| compound | system | method | remark | result |
|---|---|---|---|---|
| t-HfO2 (space group P42/nmc) with uncompensated vacancies on 6.25% of the O sublattice | Hf32O60 supercell, zero stress | DFT (PBEsol) | the same calculation in r2SCAN+rVV10 missed its lab check; the tetragonal cell is distorted, and is tetragonal only on average; the gap is narrow, which makes responses unsure | mean static relative permittivity at constant strain 39.6; minimum principal static dielectric constant (clamped, constant strain) 22.1; intermediate principal static dielectric constant (strain-clamped) 39.5; maximum principal value of the clamped static dielectric tensor (constant strain) 57.2 |
| polar Pca2₁ ZrO2 containing Mg on 3.12% of cation sites together with compensating O-site vacancies on 1.56% of O sites | (001)-oriented film at -1% biaxial strain, single Zr31MgO63 special quasirandom structure | r²SCAN+rVV10 | not checked against measurements | mean static relative permittivity at constant strain 24.1; κ along the surface normal of the film (static, fixed strain) 27.1; orientationally averaged ε∞ 4.98; static relative permittivity εr along the long axis a at constant strain 20.4; κ along b (static, fixed strain) 24.8; static dielectric tensor component ε33 at fixed strain, with 3 along the polar axis c 27.1 |
| ZrO2 with the monoclinic P21/c structure and dual cation substitution by Ga (12.5%) and Ta (12.5%) | fully relaxed, single Zr24Ga4Ta4O64 SQS | DFT-LDA | - | mean static relative permittivity at constant strain 20.5; minimum principal static dielectric constant (clamped, constant strain) 17.1; intermediate principal static dielectric constant (strain-clamped) 21.3; maximum principal value of the clamped static dielectric tensor (constant strain) 23.0 |
| rutile TiO2 with 2 Al for Ti and 1 O vacancy in 12 formula units | lowest arrangement found, stress-free, space group Pm, the ideal rutile cell's axes a ≤ b, single domain at 0 K and fixed strain | DFT (PBEsol) | the same calculation in r2SCAN+rVV10 missed its lab check; a very soft mode makes the permittivity uncertain along one axis; the cell is polar, so this may be a frozen ferroelectric's response; undoped rutile TiO2 comes out much too soft | average static dielectric constant 185; zero-frequency relative permittivity along a 84.5; static relative permittivity along the b axis 84.5; static relative permittivity along the c axis 387 |
| perovskite-type KTaO3 | (001) film at +3% biaxial strain, space group Amm2, pseudocubic axes a ≤ b, single domain at 0 K and fixed strain | DFT (PBEsol) | the same calculation in r2SCAN+rVV10 missed its lab check; the soft mode is very sensitive to the pseudopotentials | average static dielectric constant 28.6; static dielectric constant perpendicular to the film 36.7; zero-frequency relative permittivity along a 24.5; static relative permittivity along the b axis 24.6; static relative permittivity along the c axis 36.7 |
| tetragonal (P42/nmc) ZrO2 with Bi on 18.8% of the cation sites and compensating vacancies on 4.69% of the O sites | stress-free, one quasi-random Zr26Bi6O61 cell | DFT (r2SCAN) | the same calculation in r2SCAN+rVV10 missed its lab check; the tetragonal cell is distorted, and is tetragonal only on average; the cell is held, and may deform if free | mean static relative permittivity at constant strain 44.3; minimum principal static dielectric constant (clamped, constant strain) 31.2; intermediate principal static dielectric constant (strain-clamped) 46.6; maximum principal value of the clamped static dielectric tensor (constant strain) 55.1 |
| Cd-doped m-ZrO2 (P21/c), 3.12 cat% Cd, with 1.56% compensating O vacancies | fully relaxed, single Zr31CdO63 SQS | DFT-LDA | - | mean static relative permittivity at constant strain 19.3; minimum principal static dielectric constant (clamped, constant strain) 15.9; intermediate principal static dielectric constant (strain-clamped) 20.2; maximum principal value of the clamped static dielectric tensor (constant strain) 21.7 |
| Hf0.5Zr0.5O2, tetragonal, S.G. P42/nmc, 6.25% of cation sites occupied by Ce | Hf15Zr15Ce2O64 SQS supercell, one configuration, matched to the polar phase's (111) plane at 0% biaxial strain, own lowest-energy orientation | DFT (PBEsol) | the same calculation in r2SCAN+rVV10 missed its lab check; functionals disagree widely | mean static relative permittivity at constant strain 62.6; clamped out-of-plane static dielectric constant, with the fourfold axis tilted about 55° from the normal 65.9; minimum principal static dielectric constant (clamped, constant strain) 20.4; intermediate principal static dielectric constant (strain-clamped) 75.3; maximum principal value of the clamped static dielectric tensor (constant strain) 92.0 |